crystal & symmetry & theory & result \\
\hline
BaCa₃SrTe₅ & Cm & PBEsol & mean separation ⟨d⟩ between calcium and its 6 closest neighbors 3.196 Å; mean separation ⟨d⟩ between strontium and its 6 closest neighbors 3.281 Å \\
Ca₂Cd₃Se₆Sr & C2 & r²SCAN & mean separation ⟨d⟩ between calcium and its 6 closest neighbors 2.959 Å; mean separation ⟨d⟩ between cadmium and its 6 closest neighbors 2.894 Å \\
Bi₄CaSrZn₄ & C2/m & PBEsol & mean separation ⟨d⟩ between calcium and its 6 closest neighbors 3.277 Å; mean separation ⟨d⟩ between strontium and its 6 closest neighbors 3.316 Å \\
Ba₂CaPb₃S₆ & C2/m & r²SCAN & mean separation ⟨d⟩ between calcium and its 6 closest neighbors 2.922 Å; mean separation ⟨d⟩ between barium and its 6 closest neighbors 3.126 Å \\
Ba₂CaMgSe₆Zn₂ & C2/m & r²SCAN & mean separation ⟨d⟩ between calcium and its 6 closest neighbors 2.955 Å; mean separation ⟨d⟩ between magnesium and its 6 closest neighbors 2.799 Å \\